Calculated properties

We ran DFT (r2SCAN) on the N vacancy at the threading edge (a-type) dislocation in AlN in P63mc (Burgers vector 1/3⟨11-20⟩, line along [0001], glide plane (1-100), core structure: 4 ring, one defect per 10.0 Å of line) (remark: not checked against measurements) and found that its transition level above the bulk valence band (+1/0, in the bulk) is 3.60 eV, its transition level above the bulk valence band (0/-1, in the bulk) is 4.27 eV and its transition level above the bulk valence band (-1/-2, in the bulk) is 4.64 eV.